When the gas-phase reaction Cr(CO)5(CNMe) → Cr(CO)5 + CNMe (CNMe: methyl isocyanide) is calculated with PBE0-D3(BJ), the R(Cr-C_LG) in the reactant, LG = leaving group is 1.949 Å, the total Mayer-Wiberg bond order to the leaving ligand is 0.62, the relaxed force constant (1/compliance constant) of the scissile bond is 203 N/m, the QTAIM charge of the leaving ligand in the reactant is -0.04 e and the vertical bond dissociation energy, electronic energy only is 210 kJ/mol.